La2MnGa10 [I4/mmm]
functional: r2SCAN
plasma frequency: 3.39 eV
rms band velocity at the Fermi level: 5.56 ×10⁵ m/s
ρλ: 27.1 ×10⁻¹⁶ Ω m²
lowest Drude plasma frequency: 2.50 eV
maximum Drude plasma frequency: 3.75 eV
ρ × λ (best axis): 23.2 ×10⁻¹⁶ Ω m²

MnCu4Zn15 [P4/mmm]
functional: r2SCAN
minimum Cu–Zn interatomic distance: 2.62 angstrom
d_NN(Zn–Zn): 2.63 angstrom
minimum Mn–Zn interatomic distance: 2.67 angstrom

ZnMnIn4Se8 [P-4]
functional: r2SCAN+rVV10
largest on-site spin moment (sphere-integrated): 4.26 μB

Rb2HgGeO4 [I-4]
functional: r2SCAN
formation enthalpy: -1.5 eV/atom